We ran r2SCAN+rVV10 on the reaction Ge-Se + H2 → Ge-H + H-Se of one molecule with one Ge-Se bond in amorphous phase of GeSe (attack at the Ge of one GeSe4 unit, 2.4 Å bond picked for low final-state energy, leaving Se shared by 2 Ge with a bridging angle of 94°) (remark: a learned potential made the glass) and found that its zero-point correction ΔE_ZPE for the intact molecule adjacent to the bond before reaction (vs. isolated molecule and pristine glass) is 0.08 eV, its zero-point correction to ETS, with the free gas and the empty glass as reference is 0.03 eV and its ZPE correction to ΔE_rxn (relative to the separated gas molecule and glass) is 0.12 eV. We ran r2SCAN+rVV10 on the reaction Si-O + H2S → Si-SH + H-O of one molecule with one Si-O bond in porous organosilicate glass (SiCOH) with two methyl groups to three Si (modelled as Si27C18O45H54) (at one 1.63 Å bond picked for a low transition state, with the attacked Si bonded to 3 O and 1 C, and the leaving O to 2 Si at an angle of 144° to the bond) (remark: the glass is a bond-switching model) and found that its zero-point correction ΔE_ZPE for the intact molecule adjacent to the bond before reaction (vs. isolated molecule and pristine glass) is 0.06 eV and its ZPE correction to ΔE_rxn (relative to the separated gas molecule and glass) is 0.12 eV. When the reaction Si-O + HBr → Si-Br + H-O of one molecule with one Si-O bond in borophosphosilicate glass (BPSG) with 3 B and 2 P atoms per 14 Si atoms (Si₂₈B₆P₄O₇₅ cell) (cleavage of one 1.62 Å bond chosen for a low-lying transition state, between an attacked Si bonded to 4 O and a leaving O bonded to 1 B and 1 Si with a bond angle of 123°) is calculated with r2SCAN+rVV10 (remark: the glass is a bond-switching model), the zero-point correction ΔE_ZPE for the intact molecule adjacent to the bond before reaction (vs. isolated molecule and pristine glass) is 0.05 eV. We ran r2SCAN+rVV10 on the reaction Si-O + HBr → Si-Br + H-O of one molecule with one Si-O bond in amorphous phase of Si₄O₅N₂ (one bond selected for low ETS, r = 1.62 Å, θ(Si–O–Si) = 132°, nearest neighbors of attacked Si: 2 O and 2 N, of leaving O: 2 Si) (remark: a learned potential made the glass) and found that its zero-point correction ΔE_ZPE for the intact molecule adjacent to the bond before reaction (vs. isolated molecule and pristine glass) is 0.04 eV. When the reaction Si-O + HCl → Si-Cl + H-O of one molecule with one Si-O bond in non-crystalline SiOCN with 11 atom % H (represented by Si₄₀O₄₀N₁₈C₁₀H₁₄) (single reaction site chosen for low ETS and low E_product, 1.63 Å bond, first shell of attacked Si: 4 O, of leaving O: 2 Si, θ(Si–O–Si) = 144°) is calculated with r2SCAN+rVV10 (remark: the glass is a bond-switching model), the zero-point correction ΔE_ZPE for the intact molecule adjacent to the bond before reaction (vs. isolated molecule and pristine glass) is 0.05 eV, the zero-point correction to ETS, with the free gas and the empty glass as reference is 0.07 eV and the ZPE correction to ΔE_rxn (relative to the separated gas molecule and glass) is 0.14 eV. When the reaction Si-O + HF → Si-F + H-O of one molecule with one Si-O bond in amorphous phase of La₂Si₂O₇ (attack at the Si of one SiO4 unit, 1.66 Å bond taken as typical, leaving O shared by 2 Si with a bridging angle of 118°) is calculated with r2SCAN+rVV10 (remark: a learned potential made the glass; other bonds change too), the zero-point correction ΔE_ZPE for the intact molecule adjacent to the bond before reaction (vs. isolated molecule and pristine glass) is 0.08 eV. We ran r2SCAN+rVV10 on the reaction Si-O + NH3 → Si-NH2 + H-O of one molecule with one Si-O bond in x = 1.5 composition of a-SiOₓ modeled by Si₄₄O₆₆ (attack on Si bonded to 3 O and 1 Si, at one 1.64 Å bond chosen for a low-energy TS, the leaving O linking 2 Si at 141°) (remark: the glass is a bond-switching model) and found that its zero-point correction ΔE_ZPE for the intact molecule adjacent to the bond before reaction (vs. isolated molecule and pristine glass) is 0.14 eV, its zero-point correction to ETS, with the free gas and the empty glass as reference is -0.01 eV and its ZPE correction to ΔE_rxn (relative to the separated gas molecule and glass) is 0.07 eV. When the reaction Si-N + H2 → Si-H + H-N of one molecule with one Si-N bond in amorphous Hf2Si2O5N2 (at one 1.74 Å bond picked as typical, with the attacked Si bonded to 1 O and 3 N, and the leaving N to 2 Si and 1 Hf at angles of 91° and 138° to the bond) is calculated with r2SCAN+rVV10 (remark: a learned potential made the glass), the zero-point correction ΔE_ZPE for the intact molecule adjacent to the bond before reaction (vs. isolated molecule and pristine glass) is 0.11 eV.